Calculated properties

Q: What does r2SCAN give for MgAl₂SiO₆ (space group R3)?
A: The bulk modulus is 244 GPa.

Q: What does r2SCAN give for Mg₂Mo₃O₈ (space group R3m)?
A: The bulk modulus is 150 GPa.

Q: What does r2SCAN give for RuPt₂ (space group P6₃/mmc)?
A: The bulk modulus is 288 GPa.

Task: estimate the PBEsol result for Zr₂H (space group Pn3̄m).
Answer: bulk modulus 109 GPa